At the hybrid DFT (HSE06) level, the (100) face of Zr2TiN (space group Immm, #71) (film 9.9 angstroms in thickness) shows a workfunction of 2.7 eV.
At the HISS level, the (0001) face of Co3Ga2Al2 (space group R-3m, #166) (film 19.2 angstroms in thickness) shows a workfunction of 4.8 eV.
According to WC, the (001) surface of In2AlSb3 (space group Pmmn) (10.5 Å film) has a workfunction of 4.2 eV.
At the HSEsol level, a (100)-cut slab of YZnGa3 (around 8 angstroms thick, outermost gallium swapped out for tin) shows a workfunction of 3.9 eV.